Relaxed structures from a DFT study of these cases:
- an O vacancy with added F near the interface of orthorhombic Hf0.5Zr0.5O2(100) on amorphous SiO2
- an O vacancy near the interface of orthorhombic Hf0.5Zr0.5O2(100) on amorphous SiO2

They can include metastable forms and reference structures, such as a clean host or a free molecule. Learned potentials proposed many of the starting structures, and made any amorphous part.

A periodic cell (FHf25O173Si37Zr25, net moment 1 μB), relaxed in r2SCAN:
261
Lattice="11.3069 0 0 0.0483 11.343 0 0 0 25.8547" pbc="T T T"
O 11.193 10.258 0.031
O 2.872 5.992 0.129
O 6.719 1.069 0.194
O 4.95 7.645 0.209
O 7.272 8.83 0.231
O 9.3 1.891 0.305
O 0.358 6.77 0.277
O 4.85 4.094 0.421
O 2.454 10.91 0.356
Zr 2.427 1.842 0.935
Hf 1.098 4.969 0.941
Zr 9.117 4.123 0.963
Hf 3.561 9.283 1.029
Zr 11.302 8.587 1.174
Zr 4.643 5.839 1.278
Zr 6.839 10.677 1.274
Hf 10.473 0.605 1.438
Hf 5.907 2.776 1.39
Hf 8.235 7.39 1.38
O 8.807 10.736 1.733
O 4.249 1.581 1.769
O 10.925 3.688 1.834
O 6.601 6.181 1.843
O 1.873 8.435 1.859
O 2.039 3.411 2.431
O 5.319 10.081 2.393
O 0.95 1.088 2.459
O 7.701 3.316 2.453
O 9.914 7.924 2.541
O 8.905 5.612 2.58
O 4.174 7.913 2.644
O 3.212 5.585 2.652
O 11.051 10.229 2.683
O 6.485 1.019 2.759
O 0.709 6.137 2.919
O 7.489 8.681 2.943
O 5.299 4.024 3.022
O 3.016 10.716 3.03
O 9.803 1.611 3.115
Zr 4.597 0.503 3.619
Zr 0.278 2.852 3.618
Zr 2.438 7.336 3.612
Zr 7.074 5.118 3.656
Zr 9.283 9.697 3.717
Hf 7.961 1.814 4.029
Hf 3.44 4.086 4.021
Hf 10.321 6.307 4.012
Hf 5.661 8.595 3.956
Hf 1.267 10.886 3.985
O 3.505 1.995 4.451
O 10.347 4.245 4.511
O 5.832 6.534 4.461
O 1.26 8.795 4.493
O 8.105 11.098 4.515
O 0.528 1.289 5.049
O 5.085 10.343 5.028
O 7.312 3.565 5.075
O 2.772 5.826 5.123
O 9.593 8.098 5.05
O 1.691 3.569 5.227
O 8.487 5.837 5.216
O 6.208 1.303 5.343
O 3.96 8.092 5.259
O 10.739 10.388 5.279
O 4.692 4.256 5.73
O 0.2 6.527 5.715
O 6.983 8.81 5.662
O 2.49 11.087 5.721
O 9.19 2.017 5.766
Zr 2.333 1.816 6.29
Zr 9.132 4.091 6.3
Zr 4.597 6.356 6.286
Zr 0.1 8.642 6.284
Zr 6.88 10.894 6.292
Hf 10.403 0.638 6.623
Hf 8.154 7.44 6.591
Hf 3.667 9.686 6.616
Hf 5.885 2.882 6.673
Hf 1.39 5.152 6.658
O 6.458 6.235 7.108
O 1.953 8.544 7.128
O 8.719 10.826 7.147
O 4.162 1.738 7.172
O 10.976 3.985 7.168
O 0.866 1.154 7.645
O 9.925 7.967 7.645
O 7.659 3.441 7.734
O 3.171 5.675 7.706
O 5.424 10.239 7.655
O 8.814 5.704 7.842
O 2.033 3.418 7.917
O 4.305 7.988 7.869
O 11.081 10.245 7.862
O 6.538 1.181 7.974
O 7.542 8.561 8.32
O 9.798 1.742 8.428
O 0.782 6.278 8.356
O 3.075 10.816 8.388
O 5.274 3.969 8.454
Zr 6.984 5.241 8.911
Zr 2.529 7.459 8.9
Zr 9.243 9.763 8.902
Zr 4.752 0.645 8.972
Zr 0.217 2.91 8.958
Hf 10.242 6.432 9.197
Hf 1.245 10.889 9.21
Hf 7.982 1.909 9.332
Hf 3.439 4.073 9.333
Hf 5.732 8.721 9.283
O 5.711 6.602 9.69
O 1.254 8.828 9.676
O 10.308 4.358 9.818
O 3.54 2.016 9.931
O 8.186 11.246 9.853
O 0.604 1.263 10.205
O 9.646 8.172 10.239
O 2.777 5.848 10.287
O 5.194 10.468 10.254
O 7.321 3.699 10.432
O 8.442 5.984 10.42
O 10.723 10.433 10.421
O 3.919 8.231 10.542
O 6.213 1.452 10.626
O 1.597 3.601 10.551
O 7.064 8.955 10.932
O 0.044 6.551 11.032
O 9.187 2.201 11.162
O 4.64 4.267 11.173
O 2.354 10.961 11.183
Zr 9.113 4.286 11.534
Zr 4.486 6.452 11.472
Zr 0.166 8.684 11.47
Zr 2.228 1.728 11.575
Zr 6.848 10.95 11.666
Hf 10.219 0.519 11.775
Hf 8.294 7.586 11.844
Hf 1.285 5.264 11.91
Hf 6.01 3.024 11.961
O 6.42 6.464 12.16
O 1.873 8.297 12.297
Hf 3.406 9.564 12.295
O 8.59 11.126 12.497
O 10.904 4.002 12.568
O 0.452 1.587 12.737
O 3.73 1.345 12.907
O 3.058 5.921 12.892
O 9.926 8.252 12.903
O 8.81 5.856 13.018
O 11.072 10.38 13.007
O 2.145 3.446 13.055
O 5.194 10.522 13.062
O 6.264 1.379 13.19
O 7.41 3.894 13.199
O 4.664 7.864 13.169
O 7.337 8.389 13.519
Si 6.146 7.348 13.565
Si 0.184 2.927 13.693
Si 4.927 0.644 13.76
O 0.813 5.97 13.778
F 4.593 3.642 13.858
Si 7.794 5.212 14.135
Si 10.381 9.336 14.052
O 2.727 9.973 14.146
Si 3.044 3.602 14.415
Si 2.281 6.238 14.35
O 10.282 2.308 14.643
O 6.493 6.122 14.611
O 0.343 8.745 14.846
O 9.232 9.667 15.144
O 2.823 4.967 15.223
O 2.596 7.554 15.205
Si 1.913 9.035 15.169
O 4.805 0.761 15.388
O 2.851 2.378 15.433
O 8.637 4.987 15.49
O 0.179 0.245 15.915
Si 10.697 1.647 16.071
Si 4.09 1.877 16.35
O 9.439 7.384 16.396
O 5.001 3.226 16.533
Si 9.203 8.976 16.628
Si 9.355 5.804 16.703
O 1.818 9.67 16.675
O 9.294 1.323 16.796
O 0.29 2.649 16.995
O 10.769 5.088 17.013
Si 0.515 10.525 17.124
O 7.436 3.102 17.346
O 7.778 9.19 17.431
O 10.472 9.633 17.414
O 3.648 1.416 17.845
Si 5.98 3.639 17.753
Si 8.579 2.165 17.966
Si 11.023 3.803 17.983
O 6.048 5.216 18.14
O 8.596 5.594 18.099
O 0.789 0.042 18.465
O 9.699 3.118 18.659
O 7.885 1.089 18.933
Si 7.05 8.926 18.889
O 5.482 2.808 19.043
Si 7.306 5.833 19.001
O 0.682 4.263 19.189
O 5.429 9.037 19.154
Si 4.215 1.853 19.325
O 7.314 7.401 19.308
O 1.198 6.863 19.606
O 7.731 9.962 19.922
Si 0.281 10.951 19.924
O 0.563 9.378 20.004
O 10.023 11.226 19.964
Si 8.4 0.052 20.054
O 4.705 0.538 20.102
Si 1.125 5.377 20.261
O 3.241 2.631 20.38
O 7.429 5.045 20.399
O 3.056 8.632 20.365
Si 1.501 8.188 20.499
Si 4.656 8.751 20.577
O 2.605 5.081 20.818
O 0.902 0.423 21.133
O 5.038 4.343 21.208
O 5.201 7.419 21.33
Si 3.518 3.898 21.393
O 8.067 0.721 21.459
O 0.176 5.448 21.588
Si 4.651 0.146 21.68
Si 6.553 4.575 21.671
O 4.993 9.912 21.662
O 1.002 7.891 22.017
O 7.197 3.195 22.189
O 3.215 0.425 22.308
Si 1.645 0.64 22.537
O 5.719 1.014 22.53
Si 7.219 1.611 22.464
O 6.493 5.725 22.818
Si 0.437 6.556 22.763
Si 5.471 6.989 22.873
O 3.295 3.684 22.99
O 1.344 2.115 23.138
O 4.093 6.653 23.633
O 10.396 6.7 23.643
O 6.181 8.189 23.727
O 1.221 10.905 23.664
O 8.047 1.425 23.838
O 1.616 6.192 23.796
Si 2.463 2.842 24.105
Si 2.816 6.922 24.628
O 3.284 1.73 24.927
O 2.663 8.454 25.13
Si 10.198 6.423 25.246
Si 5.89 8.666 25.229
Si 7.91 1.917 25.333
Si 1.141 11.091 25.253
O 1.851 3.578 25.471
O 10.687 4.781 25.528
O 5.219 10.093 25.61
O 7.417 3.418 25.686
O 0.59 1.215 25.782
O 8.645 5.888 25.805
O 9.695 7.971 25.831

A periodic cell (FHf25O173Si37Zr25, charge -1), relaxed in r2SCAN:
261
Lattice="11.3069 0 0 0.0483 11.343 0 0 0 25.8547" pbc="T T T"
O 11.232 10.245 0.024
O 2.905 5.984 0.132
O 6.749 1.061 0.187
O 4.981 7.632 0.207
O 7.301 8.822 0.218
O 9.331 1.885 0.29
O 0.389 6.77 0.278
O 4.879 4.087 0.41
O 2.49 10.905 0.355
Zr 2.454 1.839 0.933
Hf 1.128 4.967 0.949
Zr 9.145 4.123 0.965
Hf 3.596 9.283 1.046
Zr 11.334 8.584 1.183
Zr 4.676 5.827 1.285
Zr 6.873 10.669 1.274
Hf 10.503 0.601 1.435
Hf 5.935 2.773 1.389
Hf 8.263 7.389 1.385
O 8.84 10.732 1.721
O 4.277 1.576 1.76
O 10.954 3.68 1.825
O 6.634 6.175 1.837
O 1.907 8.428 1.854
O 7.732 3.31 2.446
O 2.067 3.408 2.416
O 5.35 10.075 2.391
O 0.984 1.084 2.451
O 9.943 7.921 2.545
O 8.935 5.609 2.573
O 4.205 7.908 2.647
O 6.513 1.014 2.748
O 3.239 5.581 2.651
O 11.081 10.228 2.679
O 0.737 6.13 2.91
O 7.517 8.683 2.933
O 5.328 4.028 3.004
O 3.049 10.706 3.022
O 9.833 1.604 3.103
Zr 4.632 0.498 3.624
Zr 0.307 2.848 3.619
Zr 2.471 7.333 3.623
Zr 7.107 5.115 3.659
Zr 9.318 9.692 3.726
Hf 7.992 1.808 4.028
Hf 3.47 4.083 4.023
Hf 10.353 6.302 4.017
Hf 5.694 8.592 3.965
Hf 1.301 10.881 3.988
O 3.538 1.991 4.44
O 10.374 4.239 4.496
O 5.865 6.531 4.45
O 1.289 8.792 4.483
O 8.133 11.092 4.505
O 0.559 1.285 5.042
O 5.114 10.34 5.031
O 7.34 3.559 5.062
O 2.804 5.823 5.121
O 9.622 8.095 5.05
O 1.721 3.565 5.207
O 8.52 5.832 5.211
O 6.235 1.295 5.324
O 3.994 8.088 5.259
O 10.774 10.382 5.273
O 4.725 4.253 5.709
O 0.236 6.523 5.703
O 7.012 8.806 5.657
O 2.524 11.081 5.713
O 9.22 2.008 5.751
Zr 2.363 1.815 6.294
Zr 9.16 4.086 6.305
Zr 4.63 6.353 6.294
Zr 0.133 8.639 6.293
Zr 6.906 10.895 6.301
Hf 10.429 0.632 6.632
Hf 8.182 7.435 6.601
Hf 3.699 9.687 6.633
Hf 5.915 2.878 6.666
Hf 1.426 5.145 6.661
O 11.009 3.982 7.147
O 6.489 6.231 7.093
O 1.989 8.538 7.119
O 8.75 10.812 7.135
O 4.194 1.726 7.167
O 0.899 1.143 7.639
O 9.96 7.956 7.639
O 7.689 3.435 7.714
O 3.21 5.67 7.705
O 5.461 10.238 7.669
O 8.842 5.698 7.838
O 2.069 3.406 7.884
O 4.336 7.987 7.87
O 11.11 10.237 7.856
O 6.575 1.173 7.95
O 0.821 6.271 8.338
O 7.571 8.554 8.318
O 9.824 1.736 8.406
O 5.304 3.961 8.407
O 3.107 10.81 8.386
Zr 0.254 2.896 8.944
Zr 7.009 5.236 8.924
Zr 2.57 7.446 8.91
Zr 9.274 9.752 8.906
Zr 4.797 0.656 8.99
Hf 10.283 6.423 9.199
Hf 1.282 10.877 9.224
Hf 8.002 1.916 9.336
Hf 3.49 4.062 9.342
Hf 5.761 8.715 9.309
O 5.755 6.617 9.684
O 1.276 8.8 9.653
O 10.348 4.349 9.793
O 8.222 11.242 9.849
O 3.556 2.004 9.945
O 0.618 1.257 10.207
O 9.686 8.161 10.231
O 2.803 5.839 10.291
O 5.192 10.469 10.281
O 7.385 3.712 10.395
O 8.481 5.992 10.406
O 10.753 10.407 10.409
O 1.607 3.595 10.498
O 6.234 1.463 10.589
O 3.959 8.218 10.557
O 7.086 8.953 10.937
O 4.729 4.307 11.045
O 0.098 6.526 11.018
O 9.221 2.184 11.135
O 2.311 10.901 11.156
Zr 9.146 4.286 11.507
Zr 4.512 6.421 11.498
Zr 0.225 8.662 11.467
Zr 2.235 1.73 11.598
Hf 10.227 0.492 11.748
Zr 6.857 10.98 11.664
Hf 8.324 7.585 11.837
Hf 1.347 5.208 11.894
Hf 6.05 3.073 12.045
O 6.466 6.409 12.156
O 1.927 8.3 12.294
Hf 3.445 9.597 12.299
O 8.614 11.104 12.495
O 10.893 3.968 12.603
O 0.415 1.568 12.762
O 3.65 1.077 12.895
O 2.366 3.415 12.915
O 3.077 5.906 12.91
O 9.964 8.249 12.887
O 8.877 5.869 12.995
O 11.114 10.372 13.002
O 6.257 1.306 13.112
O 5.278 10.442 13.111
O 7.617 3.835 13.168
O 4.717 7.803 13.197
O 7.388 8.326 13.536
F 4.987 3.591 13.589
Si 6.199 7.282 13.572
Si 4.933 0.59 13.748
Si 0.064 2.868 13.731
O 0.809 5.944 13.729
Si 10.418 9.326 14.035
Si 7.896 5.177 14.109
O 2.78 9.899 14.178
Si 2.273 6.153 14.354
Si 2.096 3.425 14.561
O 6.585 6.052 14.608
O 10.214 2.276 14.716
O 0.367 8.715 14.84
O 9.272 9.669 15.133
O 2.586 4.819 15.243
O 2.592 7.461 15.23
Si 1.944 8.959 15.172
O 4.838 0.816 15.362
O 2.722 2.243 15.455
O 8.752 4.953 15.461
O 0.169 0.226 15.945
Si 10.656 1.602 16.13
Si 4.062 1.93 16.277
O 9.467 7.378 16.373
O 4.937 3.295 16.479
Si 9.226 8.969 16.608
Si 9.396 5.803 16.685
O 1.833 9.617 16.675
O 9.267 1.273 16.874
O 0.248 2.628 17.034
O 10.807 5.1 17.052
Si 0.542 10.483 17.125
O 7.397 3.098 17.292
O 7.796 9.182 17.407
O 10.492 9.603 17.421
Si 5.941 3.676 17.68
O 3.676 1.442 17.798
Si 8.523 2.184 17.976
Si 10.998 3.801 18.013
O 6.046 5.251 18.079
O 8.594 5.601 18.057
O 0.883 11.332 18.473
O 9.643 3.151 18.658
Si 7.058 8.928 18.861
O 7.825 1.146 18.984
O 5.465 2.873 18.998
Si 7.302 5.841 18.954
O 5.435 9.034 19.129
O 0.653 4.237 19.23
Si 4.225 1.881 19.272
O 7.324 7.405 19.292
O 1.183 6.855 19.611
O 7.732 9.976 19.889
Si 0.27 10.94 19.918
O 10.016 11.261 19.89
Si 8.393 0.068 20.042
O 0.52 9.362 20.044
O 4.739 0.577 20.062
O 3.243 2.636 20.344
O 7.418 5.04 20.346
Si 1.122 5.37 20.273
O 3.048 8.64 20.329
Si 1.497 8.185 20.498
Si 4.651 8.76 20.549
O 2.612 5.082 20.805
O 0.866 0.412 21.142
O 5.04 4.337 21.202
O 5.191 7.436 21.32
Si 3.52 3.889 21.373
O 8.097 0.686 21.48
Si 4.658 0.172 21.634
Si 6.562 4.573 21.632
O 0.19 5.444 21.61
O 4.986 9.934 21.619
O 1.044 7.879 22.026
O 7.219 3.191 22.137
O 3.216 0.451 22.25
Si 7.234 1.612 22.447
Si 1.649 0.639 22.526
O 5.729 1.023 22.501
O 6.516 5.733 22.772
Si 0.467 6.552 22.779
Si 5.484 6.99 22.856
O 3.292 3.67 22.968
O 1.342 2.11 23.133
O 4.119 6.636 23.629
O 10.425 6.71 23.651
O 6.193 8.188 23.716
O 1.266 10.897 23.661
O 8.054 1.448 23.827
O 1.647 6.182 23.806
Si 2.469 2.835 24.097
Si 2.85 6.916 24.635
O 3.296 1.719 24.907
O 2.701 8.45 25.127
Si 5.914 8.657 25.226
Si 7.935 1.917 25.33
Si 10.227 6.424 25.254
Si 1.178 11.081 25.252
O 1.872 3.575 25.463
O 10.716 4.783 25.527
O 5.246 10.085 25.609
O 7.444 3.417 25.686
O 0.621 1.204 25.774
O 8.673 5.887 25.802
O 9.726 7.97 25.839

A periodic cell (FHf25O173Si37Zr25, net moment 1 μB), relaxed in r2SCAN:
261
Lattice="11.3069 0 0 0.0483 11.343 0 0 0 25.8547" pbc="T T T"
O 11.22 10.255 0.006
O 6.759 1.058 0.148
O 2.896 5.99 0.137
O 4.97 7.637 0.198
O 7.29 8.823 0.218
O 9.335 1.887 0.288
O 0.371 6.766 0.285
O 2.478 10.906 0.347
O 4.887 4.092 0.389
Zr 2.452 1.832 0.923
Zr 9.142 4.117 0.94
Hf 1.118 4.961 0.925
Hf 3.585 9.284 1.031
Zr 11.327 8.591 1.162
Zr 6.865 10.676 1.248
Zr 4.672 5.827 1.268
Hf 10.5 0.598 1.415
Hf 5.937 2.768 1.352
Hf 8.258 7.388 1.373
O 4.281 1.574 1.746
O 8.832 10.726 1.712
O 10.949 3.678 1.81
O 6.626 6.178 1.829
O 1.895 8.429 1.853
O 0.976 1.078 2.433
O 7.724 3.308 2.421
O 2.062 3.403 2.418
O 5.351 10.072 2.378
O 9.944 7.916 2.533
O 3.246 5.575 2.646
O 8.929 5.603 2.563
O 4.197 7.906 2.632
O 6.516 1.009 2.727
O 11.075 10.223 2.663
O 0.737 6.116 2.908
O 7.517 8.669 2.935
O 5.323 4.013 2.99
O 3.046 10.706 3.002
O 9.826 1.604 3.091
Zr 4.63 0.496 3.598
Zr 0.3 2.843 3.599
Zr 7.095 5.108 3.635
Zr 2.462 7.32 3.598
Zr 9.307 9.687 3.7
Hf 5.685 8.582 3.939
Hf 7.985 1.806 4.001
Hf 3.464 4.07 4.004
Hf 10.346 6.294 3.994
Hf 1.295 10.874 3.959
O 3.529 1.978 4.429
O 5.855 6.524 4.441
O 10.371 4.233 4.489
O 1.281 8.784 4.474
O 8.132 11.091 4.503
O 0.548 1.273 5.007
O 7.333 3.551 5.045
O 9.613 8.085 5.034
O 5.106 10.33 5.011
O 2.789 5.808 5.11
O 1.72 3.547 5.225
O 8.509 5.824 5.197
O 3.979 8.077 5.238
O 6.222 1.289 5.316
O 10.755 10.374 5.252
O 7.005 8.803 5.647
O 9.209 2.009 5.736
O 4.723 4.246 5.696
O 0.224 6.512 5.7
O 2.517 11.073 5.692
Zr 2.35 1.791 6.273
Zr 9.151 4.08 6.28
Zr 4.611 6.342 6.266
Zr 0.125 8.624 6.256
Zr 6.896 10.884 6.272
Hf 10.412 0.627 6.586
Hf 5.901 2.874 6.644
Hf 8.172 7.425 6.569
Hf 3.694 9.672 6.597
Hf 1.406 5.129 6.651
O 10.991 3.969 7.141
O 6.476 6.228 7.077
O 1.973 8.547 7.112
O 4.18 1.733 7.162
O 8.727 10.827 7.153
O 0.869 1.125 7.574
O 9.941 7.955 7.627
O 5.449 10.227 7.644
O 7.668 3.431 7.701
O 3.191 5.651 7.688
O 8.833 5.691 7.823
O 4.325 7.974 7.842
O 11.093 10.218 7.814
O 6.573 1.153 7.959
O 2.019 3.401 7.957
O 0.798 6.271 8.331
O 7.563 8.558 8.306
O 9.809 1.754 8.397
O 5.279 3.955 8.401
O 3.108 10.812 8.354
Zr 0.205 2.884 8.945
Zr 6.985 5.232 8.884
Zr 2.555 7.428 8.879
Zr 9.274 9.738 8.868
Zr 4.784 0.643 8.957
Hf 1.269 10.842 9.138
Hf 10.263 6.425 9.172
Hf 7.977 1.933 9.326
Hf 3.473 4.041 9.349
Hf 5.747 8.705 9.269
O 5.733 6.606 9.66
O 1.275 8.784 9.651
O 10.357 4.366 9.8
O 3.552 1.978 9.942
O 8.357 11.288 9.961
O 0.685 1.23 10.079
O 9.669 8.163 10.224
O 5.182 10.453 10.248
O 2.761 5.824 10.271
O 10.775 10.385 10.349
O 7.342 3.716 10.381
O 8.447 6.005 10.379
O 3.938 8.193 10.521
O 6.228 1.441 10.596
O 1.663 3.554 10.733
O 7.071 8.972 10.909
O 4.708 4.294 11.033
O 0.057 6.541 11.031
O 9.195 2.225 11.124
O 2.356 10.888 11.139
Zr 4.501 6.392 11.446
Zr 0.193 8.674 11.45
Zr 2.223 1.607 11.534
Zr 9.073 4.324 11.48
Hf 10.009 0.412 11.633
Zr 6.776 10.974 11.675
Hf 8.295 7.598 11.819
Hf 1.281 5.279 11.927
Hf 6.019 3.072 12.059
O 6.442 6.417 12.133
O 1.894 8.23 12.28
Hf 3.428 9.508 12.262
O 0.281 1.505 12.543
O 10.84 4.045 12.544
O 8.504 11.093 12.583
O 3.62 1.314 12.928
O 3.097 5.801 12.875
O 9.937 8.227 12.88
O 11.024 10.369 12.935
O 8.837 5.881 12.983
O 6.215 1.327 13.139
O 5.145 10.522 13.064
O 7.588 3.846 13.17
O 4.679 7.803 13.152
Si 0.133 2.837 13.418
Si 6.167 7.288 13.545
O 7.329 8.361 13.496
O 1.712 3.311 13.558
F 4.935 3.653 13.561
Si 4.856 0.662 13.753
O 0.893 5.934 13.833
Si 10.385 9.324 14.016
Si 7.872 5.191 14.115
O 2.719 9.979 14.09
Si 2.397 6.206 14.34
O 6.558 6.075 14.591
O 10.658 2.476 14.756
O 0.367 8.75 14.796
O 2.671 7.568 15.134
Si 1.94 9.021 15.115
O 9.257 9.631 15.139
Si 2.04 3.678 15.205
O 2.93 5.014 15.33
O 4.772 0.822 15.371
O 8.727 4.973 15.465
O 2.715 2.318 15.721
O 0.232 0.239 15.944
Si 10.82 1.659 16.15
Si 4.107 1.904 16.398
O 9.521 7.353 16.401
O 4.969 3.275 16.566
Si 9.25 8.942 16.624
O 1.858 9.627 16.636
O 9.321 1.423 16.675
Si 9.404 5.776 16.707
O 10.79 5.012 17.059
Si 0.574 10.48 17.123
O 0.341 2.567 17.217
O 7.428 3.116 17.278
O 7.832 9.146 17.441
O 10.517 9.613 17.404
Si 5.992 3.675 17.746
O 3.809 1.357 17.905
Si 8.558 2.163 17.89
Si 10.99 3.77 18.093
O 6.079 5.247 18.146
O 8.618 5.593 18.091
O 0.918 11.31 18.473
O 9.632 3.091 18.688
O 7.896 1.009 18.787
Si 7.097 8.914 18.903
Si 7.342 5.834 19.016
O 5.576 2.849 19.07
O 5.473 9.032 19.159
O 0.622 4.245 19.299
Si 4.342 1.854 19.365
O 7.365 7.397 19.352
O 1.203 6.852 19.635
O 7.782 9.963 19.924
Si 0.306 10.938 19.925
O 10.056 11.278 19.918
Si 8.423 0.071 19.991
O 0.532 9.357 20.054
O 4.875 0.575 20.172
Si 1.12 5.38 20.318
O 3.066 8.646 20.326
O 3.323 2.624 20.384
O 7.47 5.028 20.405
Si 1.519 8.189 20.513
Si 4.668 8.745 20.566
O 2.602 5.059 20.842
O 0.936 0.415 21.125
O 5.053 4.405 21.195
O 5.194 7.408 21.32
O 8.068 0.818 21.351
Si 3.555 3.899 21.397
O 0.176 5.467 21.638
Si 4.717 0.132 21.725
Si 6.569 4.588 21.673
O 4.993 9.889 21.67
O 1.075 7.89 22.046
O 7.155 3.196 22.222
O 3.262 0.445 22.29
Si 1.689 0.643 22.523
Si 7.253 1.611 22.46
O 5.794 0.934 22.627
O 6.524 5.744 22.814
Si 0.466 6.576 22.796
Si 5.482 6.992 22.865
O 3.353 3.674 22.995
O 1.385 2.119 23.12
O 4.11 6.647 23.632
O 1.269 10.904 23.647
O 10.419 6.745 23.655
O 6.188 8.199 23.712
O 8.141 1.425 23.799
O 1.635 6.18 23.825
Si 2.502 2.837 24.098
Si 2.843 6.921 24.637
O 3.314 1.717 24.917
O 2.681 8.454 25.13
Si 10.216 6.43 25.247
Si 5.906 8.661 25.219
Si 1.172 11.087 25.235
Si 7.956 1.908 25.297
O 1.884 3.572 25.46
O 10.71 4.783 25.505
O 7.455 3.407 25.648
O 5.236 10.089 25.601
O 0.618 1.211 25.758
O 8.667 5.889 25.795
O 9.714 7.977 25.833
